{"compound": "CaAu₂Al", "space_group": "No. 62", "system": "Zn_Al, 1 out of 8", "method": "HSE", "density of states within about 0.4 eV of the Fermi energy [states/eV per atom]": 0.281}